Simulation summary

HPbSeBr in C2/m, neutral H interstitial, 24-atom cell, from the pure elements
functional: LDA
remark: doubtful: it includes the strain energy of another functional's geometry
formation energy: 0.85 eV

CrFeNi6 in P4/mmm, neutral Fe-on-Cr antisite, 32-atom cell, from the pure elements
functional: PET-OMat-S (machine-learned potential)
formation energy: -0.34 eV

BaSb2P in C2/m, neutral Sb-on-P antisite, 32-atom cell, from the pure elements
functional: PBEsol
formation energy: 0.19 eV

Fe3Pt in Pm-3n, neutral Fe vacancy, 32-atom cell, Fe-rich
functional: r2SCAN
formation energy: 1.72 eV

monoclinic La3AuAl3 in No. 12, neutral lanthanum vacancy defect (v_La) (next to 6 Al, 2 Au and 3 La), 42-atom cell, from the pure elements
functional: r2SCAN
remark: doubtful: it includes the strain energy of another functional's geometry
formation energy: 1.91 eV

TeSe2, neutral Se vacancy in a sheet, 36-atom cell, Se-rich
functional: r2SCAN+rVV10
remark: doubtful: it includes the strain energy of another functional's geometry
formation energy: 0.45 eV

Ba3CaMg2 in P4/mmm, neutral Mg vacancy, 24-atom cell, from the pure elements
functional: MACE-MPA-0 (machine-learned potential)
formation energy: 0.45 eV

tetragonal Ba2TaO4 in No. 139, neutral oxygen vacancy defect (v_O) (next to 1 Ta), 35-atom cell, from the pure elements
functional: MACE-MPA-0 (machine-learned potential)
formation energy: 6.34 eV

triclinic CaAg11Zn in No. 2, neutral silver vacancy defect (v_Ag) (next to 9 Ag, 2 Ca and 1 Zn), 26-atom cell, from the pure elements
functional: r2SCAN
formation energy: 0.84 eV

monoclinic CaNbSi2O7 in No. 5, neutral silicon vacancy defect (v_Si), 33-atom cell, from the pure elements
functional: r2SCAN+D3(BJ)-ATM
remark: doubtful: it includes the strain energy of another functional's geometry
formation energy: 4.23 eV

PtZn3 in Pm-3m, neutral Pt vacancy, 32-atom cell, Zn-rich
functional: PBEsol
formation energy: 0.28 eV

W2TiSi2C5 in P3m1, neutral W vacancy (site 1 of 2), 40-atom cell, from the pure elements
functional: OFR2
remark: doubtful: it includes the strain energy of another functional's geometry
formation energy: 2.10 eV